{"formula": "lone copper adatom at a B step on Cu(111) whose edge has germanium in every second site", "xc": "r2SCAN+rVV10", "remark": "this method missed its lab check on barriers; the added element's arrangement is assumed", "hop barrier on the terrace at the top of the step [eV]": 0.105, "barrier to adatom hopping along the ascending step edge, on the lower terrace side [eV]": 0.427, "E_hop for descent over the step (from the upper edge) [eV]": 0.437, "ES barrier for descent by hopping, E_saddle(step) − E_saddle(terrace) [eV]": 0.583, "E_ex for descent of the step (from the upper edge) [eV]": 0.056, "Ehrlich–Schwoebel barrier for exchange (step-descent saddle energy minus terrace saddle energy) [eV]": 0.203}
{"formula": "lone iridium adatom at a B step on Ir(111) whose edge has indium in every second site", "xc": "RPBE", "remark": "the same calculation in r2SCAN+rVV10 missed its lab check on barriers; the adatom is metastable, as it's lower once it enters or rearranges the surface; the added element's arrangement is assumed", "hop barrier on the terrace at the top of the step [eV]": 0.361, "barrier to adatom hopping along the ascending step edge, on the lower terrace side [eV]": 0.725, "E_hop for descent over the step (from the upper edge) [eV]": 0.870, "ES barrier for descent by hopping, E_saddle(step) − E_saddle(terrace) [eV]": 0.374, "E_ex for descent of the step (from the upper edge) [eV]": 0.332, "Ehrlich–Schwoebel barrier for exchange (step-descent saddle energy minus terrace saddle energy) [eV]": -0.164}